Relaxed structures from a DFT study of the etch step (*Ge)(*Si)Ge(OH)2 + H2O(g) + H2O(g) → (*Ge)Ge(OH)3 + *SiH + H2O(g) (H2O breaking the Ge-Si back bond, with a second H2O as the proton's relay; once the site has reacted with 1 H2O) on Si0.5Ge0.5(100)-(2×1), with one H on each dimer atom

They can include metastable forms, forms that only their symmetry keeps from distorting, and reference structures, such as a clean host or a free molecule. Many lattices were held, and may come from another functional. Learned potentials proposed many of the starting structures, and made any amorphous part.

A slab (28 Ge, 26 H, 2 O and 28 Si atoms), relaxed in r2SCAN+rVV10 with the first 32 atoms held:
84
Lattice="11.0667 0 0 0 11.0667 0 0 0 27.5" pbc="T T F"
H 3.598 0.842 6.015
H 9.121 0.841 6.005
H 4.704 1.916 6.021
H 10.257 1.954 6.036
H 0.807 3.582 6.037
H 6.372 3.599 6.017
H 1.93 4.685 6.029
H 7.483 4.721 6.046
H 9.133 6.326 6.044
H 3.584 6.371 6
H 4.724 7.489 6.036
H 10.237 7.505 6.044
H 0.831 9.102 6.049
H 6.342 9.119 6.042
H 1.928 10.234 6.017
H 7.467 10.225 6.018
Ge 2.767 0 6.959
Ge 8.3 0 6.959
Si 0 2.767 6.959
Ge 5.533 2.767 6.959
Ge 2.767 5.533 6.959
Si 8.3 5.533 6.959
Si 0 8.3 6.959
Si 5.533 8.3 6.959
Si 1.383 1.383 8.343
Ge 6.917 1.383 8.343
Si 4.15 4.15 8.343
Ge 9.683 4.15 8.343
Si 1.383 6.917 8.343
Si 6.917 6.917 8.343
Ge 4.15 9.683 8.343
Ge 9.683 9.683 8.343
Si 2.729 2.793 9.671
Si 0.048 5.529 9.706
Ge 5.532 5.534 9.727
Ge 2.757 8.275 9.747
Si 8.276 8.291 9.685
Si 5.531 11.052 9.72
Ge 11.06 0.05 9.765
Ge 8.33 2.744 9.79
Ge 4.092 1.368 11.031
Ge 9.687 6.922 11.034
Si 1.373 4.128 11.096
Si 6.933 4.166 11.071
Si 1.396 9.703 11.058
Ge 6.905 9.654 11.126
Si 9.712 1.403 11.236
Ge 4.161 6.916 11.237
Ge 5.527 2.777 12.38
Si 8.279 5.549 12.371
Ge 0.024 8.367 12.433
Si 2.724 11.02 12.418
Si 0.05 2.795 12.545
Ge 2.723 5.456 12.606
Si 5.575 8.303 12.625
Ge 8.303 11.043 12.599
Si 1.429 1.331 13.827
Ge 9.637 4.231 13.848
Si 4.148 9.778 13.829
Ge 6.828 1.426 13.928
Si 6.986 6.825 13.867
Ge 1.283 6.928 13.945
Si 9.724 9.629 13.922
Ge 4.229 4.076 13.977
Si 10.944 0.148 15.144
Si 5.002 0.459 15.136
Ge 7.779 3.312 15.142
Si 6.073 5.068 15.145
Ge 8.786 7.779 15.146
Ge 3.252 2.176 15.168
Si 10.508 6.035 15.163
Ge 2.902 8.254 15.204
H 9.97 1.146 15.677
O 4.152 7.091 15.781
H 0.526 10.646 16.361
H 5.356 0.033 16.52
H 2.821 2.509 16.614
H 8.204 2.953 16.585
H 5.859 5.361 16.587
H 10.849 5.633 16.558
H 8.359 8.153 16.583
H 4.096 7.035 16.744
O 2.39 8.832 16.818
H 1.651 9.452 16.786

A slab (28 Ge, 30 H, 4 O and 28 Si atoms), relaxed in r2SCAN+rVV10 with the first 32 atoms held:
90
Lattice="11.0667 0 0 0 11.0667 0 0 0 27.5" pbc="T T F"
H 3.598 0.842 6.015
H 9.121 0.841 6.005
H 4.704 1.916 6.021
H 10.257 1.954 6.036
H 0.807 3.582 6.037
H 6.372 3.599 6.017
H 1.93 4.685 6.029
H 7.483 4.721 6.046
H 9.133 6.326 6.044
H 3.584 6.371 6
H 4.724 7.489 6.036
H 10.237 7.505 6.044
H 0.831 9.102 6.049
H 6.342 9.119 6.042
H 1.928 10.234 6.017
H 7.467 10.225 6.018
Ge 2.767 0 6.959
Ge 8.3 0 6.959
Si 0 2.767 6.959
Ge 5.533 2.767 6.959
Ge 2.767 5.533 6.959
Si 8.3 5.533 6.959
Si 0 8.3 6.959
Si 5.533 8.3 6.959
Si 1.383 1.383 8.343
Ge 6.917 1.383 8.343
Si 4.15 4.15 8.343
Ge 9.683 4.15 8.343
Si 1.383 6.917 8.343
Si 6.917 6.917 8.343
Ge 4.15 9.683 8.343
Ge 9.683 9.683 8.343
Si 2.732 2.786 9.672
Si 0.047 5.531 9.703
Ge 5.534 5.537 9.727
Ge 2.759 8.278 9.748
Si 8.268 8.294 9.684
Si 5.531 11.051 9.723
Ge 11.063 0.049 9.766
Ge 8.33 2.743 9.791
Ge 4.09 1.357 11.04
Ge 9.678 6.922 11.025
Si 1.375 4.128 11.085
Si 6.935 4.169 11.07
Si 1.403 9.706 11.062
Ge 6.902 9.656 11.136
Si 9.706 1.396 11.236
Ge 4.175 6.931 11.238
Ge 5.529 2.776 12.373
Si 8.28 5.55 12.375
Ge 0 8.381 12.414
Si 2.738 11.001 12.444
Si 0.048 2.792 12.529
Ge 2.734 5.464 12.578
Ge 8.297 11.04 12.614
Si 5.587 8.308 12.653
Si 1.427 1.339 13.812
Ge 9.641 4.221 13.838
Ge 6.815 1.427 13.935
Si 7.016 6.837 13.887
Ge 1.253 6.914 13.883
Si 9.722 9.624 13.939
Si 4.171 9.777 13.891
Ge 4.234 4.095 13.953
Si 10.926 0.181 15.131
Ge 3.236 2.212 15.141
Ge 7.787 3.306 15.139
Si 6.087 5.062 15.132
Si 10.524 6.018 15.144
Si 4.982 0.503 15.168
Ge 8.82 7.767 15.184
Ge 2.828 8.244 15.159
H 9.937 1.183 15.625
O 3.973 7.005 15.828
H 5.457 7.986 16.264
O 6.004 8.783 16.378
H 0.484 10.726 16.385
H 10.917 5.607 16.524
H 5.309 0.239 16.59
H 2.793 2.559 16.583
H 8.205 2.96 16.587
H 5.835 5.368 16.566
H 3.576 6.561 16.589
H 8.489 8.097 16.643
H 1.501 9.465 16.685
O 2.247 8.853 16.766
H 5.632 9.163 17.196
H 3.524 9.299 18.004
O 4.331 9.406 18.546
H 4.207 10.223 19.037

A slab (28 Ge, 30 H, 4 O and 28 Si atoms), relaxed in r2SCAN+rVV10 with the first 32 atoms held:
90
Lattice="11.0667 0 0 0 11.0667 0 0 0 27.5" pbc="T T F"
H 3.598 0.842 6.015
H 9.121 0.841 6.005
H 4.704 1.916 6.021
H 10.257 1.954 6.036
H 0.807 3.582 6.037
H 6.372 3.599 6.017
H 1.93 4.685 6.029
H 7.483 4.721 6.046
H 9.133 6.326 6.044
H 3.584 6.371 6
H 4.724 7.489 6.036
H 10.237 7.505 6.044
H 0.831 9.102 6.049
H 6.342 9.119 6.042
H 1.928 10.234 6.017
H 7.467 10.225 6.018
Ge 2.767 0 6.959
Ge 8.3 0 6.959
Si 0 2.767 6.959
Ge 5.533 2.767 6.959
Ge 2.767 5.533 6.959
Si 8.3 5.533 6.959
Si 0 8.3 6.959
Si 5.533 8.3 6.959
Si 1.383 1.383 8.343
Ge 6.917 1.383 8.343
Si 4.15 4.15 8.343
Ge 9.683 4.15 8.343
Si 1.383 6.917 8.343
Si 6.917 6.917 8.343
Ge 4.15 9.683 8.343
Ge 9.683 9.683 8.343
Si 2.721 2.816 9.676
Si 0.053 5.532 9.716
Ge 5.517 5.536 9.72
Ge 2.751 8.274 9.749
Si 8.299 8.284 9.688
Si 5.535 11.053 9.714
Ge 11.06 0.034 9.764
Ge 8.331 2.737 9.787
Ge 4.091 1.384 11.004
Si 6.918 4.162 11.044
Si 1.373 4.155 11.133
Ge 9.717 6.926 11.068
Si 1.397 9.697 11.073
Ge 6.928 9.655 11.104
Si 9.712 1.386 11.227
Ge 4.154 6.919 11.239
Si 8.256 5.538 12.337
Ge 5.519 2.778 12.367
Si 2.738 11.042 12.383
Si 0.052 2.762 12.534
Ge 0.046 8.384 12.511
Si 5.6 8.305 12.576
Ge 8.302 11.035 12.605
Ge 2.729 5.495 12.676
Si 4.164 9.758 13.739
Si 1.414 1.296 13.827
Ge 9.56 4.143 13.772
Si 6.962 6.811 13.834
Ge 6.777 1.385 13.915
Ge 4.211 4.049 13.984
Si 9.711 9.641 13.964
Ge 1.248 6.914 14.083
H 3.243 8.821 14.417
Si 4.953 0.411 15.119
Ge 7.749 3.252 15.128
Si 6.078 5.031 15.111
Si 10.391 5.921 15.08
Ge 8.756 7.745 15.12
Si 11.006 0.08 15.209
Ge 3.231 2.145 15.164
H 10.072 1.076 15.814
Ge 2.031 7.736 16.305
H 0.681 10.481 16.306
O 5.326 8.206 16.379
H 5.34 0.017 16.501
H 5.818 5.402 16.53
H 10.667 5.447 16.474
H 2.816 2.491 16.611
H 8.209 2.938 16.57
H 4.843 7.384 16.602
H 8.343 8.06 16.582
O 3.232 6.438 16.748
H 3.746 9.168 16.73
H 6.176 8.159 16.83
O 2.778 9.261 16.803
H 0.134 6.953 17.388
O 0.732 7.699 17.52
H 3.095 6.178 17.668

A slab (28 Ge, 30 H, 4 O and 28 Si atoms), relaxed in r2SCAN+rVV10 with the first 32 atoms held:
90
Lattice="11.0667 0 0 0 11.0667 0 0 0 27.5" pbc="T T F"
H 3.598 0.842 6.015
H 9.121 0.841 6.005
H 4.704 1.916 6.021
H 10.257 1.954 6.036
H 0.807 3.582 6.037
H 6.372 3.599 6.017
H 1.93 4.685 6.029
H 7.483 4.721 6.046
H 9.133 6.326 6.044
H 3.584 6.371 6
H 4.724 7.489 6.036
H 10.237 7.505 6.044
H 0.831 9.102 6.049
H 6.342 9.119 6.042
H 1.928 10.234 6.017
H 7.467 10.225 6.018
Ge 2.767 0 6.959
Ge 8.3 0 6.959
Si 0 2.767 6.959
Ge 5.533 2.767 6.959
Ge 2.767 5.533 6.959
Si 8.3 5.533 6.959
Si 0 8.3 6.959
Si 5.533 8.3 6.959
Si 1.383 1.383 8.343
Ge 6.917 1.383 8.343
Si 4.15 4.15 8.343
Ge 9.683 4.15 8.343
Si 1.383 6.917 8.343
Si 6.917 6.917 8.343
Ge 4.15 9.683 8.343
Ge 9.683 9.683 8.343
Si 2.73 2.791 9.671
Si 0.048 5.53 9.706
Ge 5.533 5.534 9.727
Ge 2.759 8.275 9.748
Si 8.275 8.291 9.685
Si 5.53 11.052 9.72
Ge 11.062 0.049 9.766
Ge 8.33 2.746 9.791
Ge 4.092 1.366 11.033
Ge 9.686 6.923 11.035
Si 1.374 4.126 11.091
Si 6.933 4.168 11.073
Si 1.402 9.705 11.059
Ge 6.901 9.653 11.126
Si 9.713 1.403 11.235
Ge 4.163 6.916 11.239
Ge 5.526 2.777 12.38
Si 8.279 5.55 12.376
Ge 0.032 8.365 12.43
Si 2.729 11.017 12.427
Si 0.052 2.796 12.544
Ge 2.729 5.446 12.599
Si 5.575 8.306 12.631
Ge 8.299 11.044 12.594
Si 1.433 1.336 13.829
Si 4.146 9.77 13.846
Ge 6.827 1.428 13.929
Ge 9.635 4.226 13.851
Si 6.982 6.824 13.874
Ge 1.285 6.912 13.93
Si 9.729 9.633 13.91
Ge 4.231 4.075 13.979
Si 10.907 0.187 15.126
Si 5.002 0.462 15.14
Ge 7.774 3.316 15.148
Ge 8.804 7.777 15.13
Ge 3.252 2.179 15.176
Si 6.064 5.069 15.156
Si 10.517 6.028 15.161
Ge 2.898 8.217 15.191
H 9.908 1.198 15.581
O 4.016 6.997 15.83
H 4.676 7.409 16.447
H 0.424 10.743 16.404
H 5.361 0.049 16.527
H 2.822 2.508 16.622
H 8.203 2.952 16.589
H 5.842 5.373 16.591
H 10.853 5.641 16.56
H 8.42 8.162 16.581
H 1.559 9.594 16.564
O 2.254 8.94 16.73
H 6.503 8.637 17.225
O 5.732 8.157 17.542
H 5.186 8.801 18.056
H 3.239 9.472 18.055
O 3.914 9.742 18.719
H 3.59 9.414 19.563

A slab (28 Ge, 30 H, 4 O and 28 Si atoms), relaxed in r2SCAN+rVV10 with the first 32 atoms held:
90
Lattice="11.0667 0 0 0 11.0667 0 0 0 27.5" pbc="T T F"
H 3.598 0.842 6.015
H 9.121 0.841 6.005
H 4.704 1.916 6.021
H 10.257 1.954 6.036
H 0.807 3.582 6.037
H 6.372 3.599 6.017
H 1.93 4.685 6.029
H 7.483 4.721 6.046
H 9.133 6.326 6.044
H 3.584 6.371 6
H 4.724 7.489 6.036
H 10.237 7.505 6.044
H 0.831 9.102 6.049
H 6.342 9.119 6.042
H 1.928 10.234 6.017
H 7.467 10.225 6.018
Ge 2.767 0 6.959
Ge 8.3 0 6.959
Si 0 2.767 6.959
Ge 5.533 2.767 6.959
Ge 2.767 5.533 6.959
Si 8.3 5.533 6.959
Si 0 8.3 6.959
Si 5.533 8.3 6.959
Si 1.383 1.383 8.343
Ge 6.917 1.383 8.343
Si 4.15 4.15 8.343
Ge 9.683 4.15 8.343
Si 1.383 6.917 8.343
Si 6.917 6.917 8.343
Ge 4.15 9.683 8.343
Ge 9.683 9.683 8.343
Si 2.731 2.789 9.671
Si 0.048 5.53 9.706
Ge 5.533 5.535 9.726
Ge 2.757 8.276 9.748
Si 8.274 8.292 9.683
Si 5.529 11.054 9.72
Ge 11.062 0.05 9.766
Ge 8.331 2.744 9.792
Ge 4.091 1.366 11.037
Ge 9.685 6.926 11.033
Si 1.371 4.121 11.09
Si 6.933 4.168 11.07
Si 1.403 9.708 11.061
Ge 6.904 9.657 11.124
Si 9.714 1.403 11.238
Ge 4.161 6.916 11.237
Ge 5.527 2.78 12.379
Si 8.281 5.55 12.373
Ge 0.02 8.376 12.427
Si 2.725 11.021 12.434
Si 0.058 2.79 12.55
Ge 2.729 5.439 12.593
Si 5.578 8.306 12.624
Ge 8.305 11.041 12.598
Si 1.425 1.325 13.847
Ge 9.635 4.224 13.849
Si 4.16 9.778 13.841
Ge 6.833 1.432 13.922
Si 6.98 6.824 13.866
Ge 1.278 6.911 13.905
Si 9.74 9.648 13.926
Ge 4.228 4.073 13.98
Si 5.012 0.47 15.138
Ge 7.772 3.321 15.148
Si 10.512 6.035 15.15
Ge 8.797 7.785 15.121
Ge 2.899 8.218 15.137
Si 10.901 0.198 15.172
Ge 3.252 2.175 15.177
Si 6.061 5.073 15.152
H 9.872 1.228 15.504
O 3.971 6.971 15.827
H 5.392 0.059 16.517
H 4.606 7.384 16.464
H 0.387 10.782 16.46
H 2.836 2.509 16.627
H 8.199 2.959 16.59
H 5.843 5.386 16.586
H 10.86 5.659 16.552
H 8.401 8.151 16.577
O 2.196 9.078 16.591
H 1.512 8.53 16.995
H 6.451 8.58 17.263
O 5.623 8.206 17.581
H 3.2 9.795 17.851
H 5.114 8.946 17.985
O 3.89 10.089 18.487
H 3.516 9.945 19.361

A slab (28 Ge, 30 H, 4 O and 28 Si atoms), relaxed in r2SCAN+rVV10 with the first 32 atoms held:
90
Lattice="11.0667 0 0 0 11.0667 0 0 0 27.5" pbc="T T F"
H 3.598 0.842 6.015
H 9.121 0.841 6.005
H 4.704 1.916 6.021
H 10.257 1.954 6.036
H 0.807 3.582 6.037
H 6.372 3.599 6.017
H 1.93 4.685 6.029
H 7.483 4.721 6.046
H 9.133 6.326 6.044
H 3.584 6.371 6
H 4.724 7.489 6.036
H 10.237 7.505 6.044
H 0.831 9.102 6.049
H 6.342 9.119 6.042
H 1.928 10.234 6.017
H 7.467 10.225 6.018
Ge 2.767 0 6.959
Ge 8.3 0 6.959
Si 0 2.767 6.959
Ge 5.533 2.767 6.959
Ge 2.767 5.533 6.959
Si 8.3 5.533 6.959
Si 0 8.3 6.959
Si 5.533 8.3 6.959
Si 1.383 1.383 8.343
Ge 6.917 1.383 8.343
Si 4.15 4.15 8.343
Ge 9.683 4.15 8.343
Si 1.383 6.917 8.343
Si 6.917 6.917 8.343
Ge 4.15 9.683 8.343
Ge 9.683 9.683 8.343
Si 2.73 2.792 9.67
Si 0.049 5.529 9.705
Ge 5.534 5.534 9.727
Ge 2.758 8.276 9.749
Si 8.274 8.291 9.684
Si 5.531 11.052 9.72
Ge 11.061 0.05 9.765
Ge 8.33 2.745 9.791
Ge 4.093 1.369 11.031
Ge 9.685 6.922 11.03
Si 1.374 4.127 11.092
Si 6.934 4.168 11.073
Si 1.399 9.705 11.058
Ge 6.904 9.654 11.128
Si 9.712 1.403 11.236
Ge 4.164 6.917 11.238
Ge 5.528 2.777 12.381
Si 8.283 5.549 12.375
Ge 0.023 8.367 12.425
Si 2.725 11.024 12.42
Si 0.052 2.795 12.544
Ge 2.726 5.452 12.598
Si 5.577 8.305 12.63
Ge 8.3 11.045 12.601
Si 1.433 1.337 13.829
Si 4.151 9.787 13.831
Ge 6.826 1.427 13.933
Ge 9.638 4.226 13.851
Si 6.989 6.826 13.872
Ge 1.281 6.921 13.925
Si 9.731 9.634 13.917
Ge 4.23 4.077 13.977
Si 10.935 0.165 15.14
Si 5.002 0.462 15.15
Ge 7.78 3.311 15.148
Si 6.074 5.067 15.147
Ge 8.808 7.776 15.135
Ge 3.252 2.181 15.176
Si 10.521 6.027 15.16
Ge 2.898 8.249 15.172
H 9.949 1.165 15.644
O 4.16 7.118 15.763
H 0.499 10.685 16.377
H 5.356 0.029 16.53
H 2.819 2.519 16.619
H 8.206 2.955 16.591
H 5.851 5.369 16.585
H 10.863 5.639 16.557
H 3.848 6.737 16.632
H 8.413 8.158 16.583
H 1.583 9.458 16.714
O 2.301 8.814 16.778
H 5.454 7.938 16.958
H 6.706 7.983 17.85
O 5.764 8.174 17.851
H 2.814 7.405 18.2
O 3.422 6.656 18.296
H 4.259 7.082 18.554

A slab (28 Ge, 30 H, 4 O and 28 Si atoms), relaxed in r2SCAN+rVV10 with the first 32 atoms held:
90
Lattice="11.0667 0 0 0 11.0667 0 0 0 27.5" pbc="T T F"
H 3.598 0.842 6.015
H 9.121 0.841 6.005
H 4.704 1.916 6.021
H 10.257 1.954 6.036
H 0.807 3.582 6.037
H 6.372 3.599 6.017
H 1.93 4.685 6.029
H 7.483 4.721 6.046
H 9.133 6.326 6.044
H 3.584 6.371 6
H 4.724 7.489 6.036
H 10.237 7.505 6.044
H 0.831 9.102 6.049
H 6.342 9.119 6.042
H 1.928 10.234 6.017
H 7.467 10.225 6.018
Ge 2.767 0 6.959
Ge 8.3 0 6.959
Si 0 2.767 6.959
Ge 5.533 2.767 6.959
Ge 2.767 5.533 6.959
Si 8.3 5.533 6.959
Si 0 8.3 6.959
Si 5.533 8.3 6.959
Si 1.383 1.383 8.343
Ge 6.917 1.383 8.343
Si 4.15 4.15 8.343
Ge 9.683 4.15 8.343
Si 1.383 6.917 8.343
Si 6.917 6.917 8.343
Ge 4.15 9.683 8.343
Ge 9.683 9.683 8.343
Si 2.729 2.789 9.67
Si 0.047 5.53 9.706
Ge 5.532 5.536 9.726
Ge 2.757 8.276 9.748
Si 8.273 8.292 9.684
Si 5.529 11.053 9.72
Ge 11.062 0.05 9.765
Ge 8.33 2.745 9.792
Ge 4.09 1.366 11.034
Ge 9.683 6.925 11.033
Si 1.37 4.121 11.09
Si 6.934 4.171 11.069
Si 1.401 9.706 11.06
Ge 6.903 9.656 11.125
Si 9.715 1.404 11.236
Ge 4.16 6.914 11.237
Ge 5.524 2.783 12.374
Si 8.279 5.551 12.376
Ge 0.018 8.375 12.426
Si 2.724 11.021 12.432
Si 0.056 2.791 12.55
Ge 2.725 5.44 12.593
Si 5.575 8.306 12.624
Ge 8.307 11.04 12.594
Si 1.423 1.324 13.843
Si 4.152 9.773 13.841
Ge 6.838 1.438 13.912
Ge 9.634 4.226 13.851
Si 6.98 6.827 13.868
Ge 1.273 6.91 13.906
Si 9.74 9.65 13.925
Ge 4.23 4.077 13.977
Si 5.015 0.473 15.117
Ge 7.769 3.322 15.146
Ge 8.793 7.793 15.126
Ge 2.899 8.208 15.143
Si 10.913 0.188 15.175
Ge 3.252 2.178 15.167
Si 6.059 5.077 15.152
Si 10.507 6.039 15.152
H 9.893 1.218 15.535
O 3.988 6.96 15.801
H 0.422 10.749 16.443
H 5.406 0.064 16.498
H 4.603 7.369 16.462
H 2.844 2.505 16.623
H 8.191 2.95 16.588
H 5.846 5.382 16.589
H 10.859 5.658 16.552
H 8.393 8.163 16.579
O 2.219 9.047 16.614
H 1.618 8.458 17.087
H 6.446 8.462 17.41
O 5.559 8.16 17.625
H 3.212 9.82 17.841
H 5.085 8.926 18.026
H 4.025 11.011 18.399
O 3.861 10.074 18.534

A slab (28 Ge, 28 H, 3 O and 28 Si atoms), relaxed in r2SCAN+rVV10 with the first 32 atoms held:
87
Lattice="11.0667 0 0 0 11.0667 0 0 0 27.5" pbc="T T F"
H 3.598 0.842 6.015
H 9.121 0.841 6.005
H 4.704 1.916 6.021
H 10.257 1.954 6.036
H 0.807 3.582 6.037
H 6.372 3.599 6.017
H 1.93 4.685 6.029
H 7.483 4.721 6.046
H 9.133 6.326 6.044
H 3.584 6.371 6
H 4.724 7.489 6.036
H 10.237 7.505 6.044
H 0.831 9.102 6.049
H 6.342 9.119 6.042
H 1.928 10.234 6.017
H 7.467 10.225 6.018
Ge 2.767 0 6.959
Ge 8.3 0 6.959
Si 0 2.767 6.959
Ge 5.533 2.767 6.959
Ge 2.767 5.533 6.959
Si 8.3 5.533 6.959
Si 0 8.3 6.959
Si 5.533 8.3 6.959
Si 1.383 1.383 8.343
Ge 6.917 1.383 8.343
Si 4.15 4.15 8.343
Ge 9.683 4.15 8.343
Si 1.383 6.917 8.343
Si 6.917 6.917 8.343
Ge 4.15 9.683 8.343
Ge 9.683 9.683 8.343
Si 2.724 2.805 9.654
Si 0.048 5.533 9.709
Ge 5.527 5.535 9.723
Ge 2.754 8.276 9.748
Si 8.285 8.288 9.708
Si 5.542 11.047 9.716
Ge 11.057 0.041 9.766
Ge 8.33 2.742 9.789
Ge 4.116 1.406 10.983
Si 1.359 4.116 11.088
Si 6.938 4.176 11.06
Ge 9.727 6.936 11.073
Si 1.417 9.721 11.065
Si 9.701 1.388 11.233
Ge 4.149 6.908 11.236
Ge 6.891 9.641 11.152
Si 2.757 0.024 12.355
Ge 5.539 2.782 12.371
Si 8.27 5.559 12.363
Si 0.03 2.784 12.539
Ge 0.085 8.393 12.5
Ge 2.725 5.421 12.592
Si 5.528 8.296 12.648
Ge 8.307 11.029 12.619
Si 1.437 1.342 13.798
Ge 9.574 4.182 13.826
Si 4.089 9.807 13.791
Ge 6.789 1.39 13.93
Si 6.967 6.827 13.86
Ge 4.223 4.059 13.974
Ge 1.277 6.823 13.979
Si 9.738 9.632 13.96
H 2.987 9.121 14.518
Si 4.954 0.438 15.137
Ge 7.75 3.262 15.149
Si 6.077 5.045 15.124
Si 10.437 5.966 15.13
Ge 8.774 7.762 15.143
Si 0.03 0.048 15.166
Ge 3.235 2.18 15.172
O 4.311 7.641 15.909
H 10.25 0.97 15.978
Ge 2.579 7.186 16.011
H 0.898 10.39 16.141
H 5.326 0.011 16.515
H 5.807 5.392 16.549
H 10.771 5.573 16.53
H 2.795 2.518 16.61
H 8.195 2.935 16.593
H 4.773 7.165 16.613
H 8.356 8.111 16.588
O 2.748 5.568 16.758
H 1.416 8.942 17.007
H 2 5.381 17.337
O 1.77 8.096 17.309

A slab (28 Ge, 28 H, 3 O and 28 Si atoms), relaxed in r2SCAN+rVV10 with the first 32 atoms held:
87
Lattice="11.0667 0 0 0 11.0667 0 0 0 27.5" pbc="T T F"
H 3.598 0.842 6.015
H 9.121 0.841 6.005
H 4.704 1.916 6.021
H 10.257 1.954 6.036
H 0.807 3.582 6.037
H 6.372 3.599 6.017
H 1.93 4.685 6.029
H 7.483 4.721 6.046
H 9.133 6.326 6.044
H 3.584 6.371 6
H 4.724 7.489 6.036
H 10.237 7.505 6.044
H 0.831 9.102 6.049
H 6.342 9.119 6.042
H 1.928 10.234 6.017
H 7.467 10.225 6.018
Ge 2.767 0 6.959
Ge 8.3 0 6.959
Si 0 2.767 6.959
Ge 5.533 2.767 6.959
Ge 2.767 5.533 6.959
Si 8.3 5.533 6.959
Si 0 8.3 6.959
Si 5.533 8.3 6.959
Si 1.383 1.383 8.343
Ge 6.917 1.383 8.343
Si 4.15 4.15 8.343
Ge 9.683 4.15 8.343
Si 1.383 6.917 8.343
Si 6.917 6.917 8.343
Ge 4.15 9.683 8.343
Ge 9.683 9.683 8.343
Si 2.723 2.806 9.655
Si 0.047 5.534 9.712
Ge 5.526 5.534 9.722
Ge 2.754 8.276 9.748
Si 8.288 8.286 9.707
Si 5.542 11.047 9.716
Ge 11.056 0.042 9.765
Ge 8.33 2.742 9.789
Ge 4.114 1.404 10.983
Si 1.357 4.116 11.092
Si 6.938 4.177 11.06
Ge 9.728 6.936 11.08
Ge 6.899 9.644 11.147
Si 1.41 9.715 11.063
Si 9.703 1.39 11.234
Ge 4.148 6.907 11.234
Si 2.737 0.032 12.351
Ge 5.542 2.778 12.368
Si 8.266 5.56 12.369
Si 0.027 2.784 12.544
Ge 0.083 8.395 12.51
Ge 2.723 5.424 12.595
Si 5.539 8.293 12.634
Ge 8.317 11.025 12.618
Si 1.421 1.334 13.811
Ge 9.576 4.189 13.83
Si 4.097 9.813 13.751
Ge 6.805 1.395 13.926
Si 6.97 6.834 13.87
Ge 4.227 4.057 13.964
Ge 1.277 6.824 13.988
Si 9.746 9.641 13.973
H 3.047 9.093 14.523
Si 4.957 0.445 15.109
Si 6.071 5.051 15.128
Si 10.438 5.967 15.145
Ge 8.781 7.768 15.15
Si 0.049 0.025 15.204
Ge 3.232 2.179 15.163
Ge 7.749 3.27 15.152
H 10.26 0.961 15.99
Ge 2.535 7.153 16.055
H 0.908 10.333 16.151
O 4.256 7.624 16.261
H 4.343 8.577 16.384
H 5.771 5.396 16.547
H 10.774 5.568 16.539
H 5.316 11.053 16.486
H 2.819 2.508 16.611
H 8.187 2.938 16.596
H 8.354 8.117 16.592
O 2.625 5.489 16.709
H 3.528 5.324 17.009
O 1.557 8.126 17.191
H 1.627 7.753 18.078

A slab (28 Ge, 28 H, 3 O and 28 Si atoms), relaxed in r2SCAN+rVV10 with the first 32 atoms held:
87
Lattice="11.0667 0 0 0 11.0667 0 0 0 27.5" pbc="T T F"
H 3.598 0.842 6.015
H 9.121 0.841 6.005
H 4.704 1.916 6.021
H 10.257 1.954 6.036
H 0.807 3.582 6.037
H 6.372 3.599 6.017
H 1.93 4.685 6.029
H 7.483 4.721 6.046
H 9.133 6.326 6.044
H 3.584 6.371 6
H 4.724 7.489 6.036
H 10.237 7.505 6.044
H 0.831 9.102 6.049
H 6.342 9.119 6.042
H 1.928 10.234 6.017
H 7.467 10.225 6.018
Ge 2.767 0 6.959
Ge 8.3 0 6.959
Si 0 2.767 6.959
Ge 5.533 2.767 6.959
Ge 2.767 5.533 6.959
Si 8.3 5.533 6.959
Si 0 8.3 6.959
Si 5.533 8.3 6.959
Si 1.383 1.383 8.343
Ge 6.917 1.383 8.343
Si 4.15 4.15 8.343
Ge 9.683 4.15 8.343
Si 1.383 6.917 8.343
Si 6.917 6.917 8.343
Ge 4.15 9.683 8.343
Ge 9.683 9.683 8.343
Si 2.724 2.805 9.654
Si 0.048 5.533 9.71
Ge 5.527 5.535 9.723
Ge 2.754 8.275 9.748
Si 8.285 8.288 9.708
Si 5.542 11.047 9.717
Ge 11.057 0.041 9.766
Ge 8.33 2.742 9.789
Ge 4.116 1.406 10.983
Si 1.359 4.115 11.088
Si 6.938 4.176 11.06
Ge 9.728 6.936 11.074
Si 1.417 9.721 11.065
Si 9.702 1.388 11.233
Ge 4.149 6.908 11.236
Ge 6.891 9.64 11.152
Si 2.757 0.023 12.355
Ge 5.539 2.782 12.371
Si 8.271 5.559 12.364
Si 0.03 2.784 12.539
Ge 0.085 8.393 12.501
Ge 2.725 5.421 12.593
Si 5.528 8.296 12.647
Ge 8.307 11.029 12.618
Si 1.438 1.341 13.798
Ge 9.575 4.181 13.826
Si 4.089 9.806 13.79
Ge 6.79 1.391 13.93
Si 6.966 6.827 13.86
Ge 4.223 4.059 13.974
Ge 1.277 6.824 13.98
Si 9.737 9.632 13.961
H 2.988 9.121 14.519
Si 4.956 0.437 15.136
Ge 7.75 3.262 15.149
Si 6.076 5.044 15.125
Si 10.436 5.967 15.13
Ge 8.773 7.763 15.144
Si 0.029 0.048 15.166
Ge 3.237 2.179 15.172
O 4.31 7.639 15.91
H 10.249 0.972 15.976
Ge 2.578 7.184 16.013
H 0.896 10.391 16.143
H 5.327 0.011 16.515
H 5.807 5.391 16.55
H 10.771 5.574 16.531
H 2.796 2.516 16.61
H 8.195 2.934 16.593
H 4.771 7.171 16.62
H 8.355 8.111 16.589
O 2.747 5.566 16.759
H 1.42 8.942 17.012
H 1.99 5.37 17.322
O 1.77 8.094 17.312
